DFT results

formula & space group & system & method & remark & result \\
\hline
SnSi2Ge3 & I-4m2 & (100) surface, 6.1 Å film, hydrogen-capped & hybrid DFT (HSE06) & - & electron affinity 3.1 eV \\
RhRu2(10-11) & P-3m1 & 11.0 Å thick film & PW91 & doubtful: it includes the strain energy of another functional's geometry & surface energy 2.8 J/m2 \\
InGa2Al3N6 & Cm & Ge substituting for Al (site 3 of 3), 11.1% Ge & DFT (PBE) & - & lattice constant a 12.00 Å; lattice constant b 3.230 Å; lattice constant c 7.693 Å; mean distance from the doped site to its 4 nearest neighbours 1.927 Å; change in volume per atom 1.371 % \\
silica (SiO2) & C2 & V_Si^0 center (site 1 of 2), 36-atom supercell, O-rich conditions & DFT (PBE) & doubtful: it includes the strain energy of another functional's geometry & defect formation energy 5.0 eV \\